Simulation summary

crystal & space group & system & functional & specific surface energy [J m-2] \\
\hline
Bi3Cu4LuO32W8 & P-1 & (013) slab & DFT (r2SCAN) & 0.5 \\
B2Pd13 & P-1 & (001) slab & RPBE & 1.2 \\
BaCl5Y & C2/c & (131) slab & DFT (r2SCAN) & 0.3 \\
CaCu5-type Cu5Sr & - & (20-21) slab & DFT (r2SCAN) & 1.1 \\
Ni4Pb3Sn & Pmmn & (102) surface, no spin & DFT (r2SCAN) & 1.0 \\
AuLi2Sn & F-43m & (111) slab & DFT (r2SCAN) & 0.6 \\
AlCuLi2 & F-43m & (110) slab & DFT (r2SCAN) & 1.0 \\
Ag2LiMg2 & Cmcm & (041) slab & DFT (r2SCAN) & 0.9 \\
InSb2Se & P4/mmm & (201) slab & DFT (PBEsol) & 0.4 \\
BiGa2Se4 & P4/nnc & (111) slab & DFT (r2SCAN) & 0.3 \\
Pd8Ge2As & C2/m & (401) surface & DFT (r2SCAN) & 1.4 \\
Bi12CoIn3O28 & C2 & (30-1) surface, no spin & DFT (r2SCAN) & 0.7 \\